DFT results

With r²SCAN on HSE06 geometries, we obtain for Be on B's site next to C on B's site in h-BN (P63/mmc) (at the measured lattice, charge -1, spin 1/2, about Cs symmetry, nucleus: B with 3 N at 1.41 to 1.48 Å, 2.47 Å from the atom with the most spin) a boron-11 quadrupole coupling constant (QCC) of 3.13 MHz and a N↑ − N↓ in the atom's Voronoi cell of 0.084 electrons.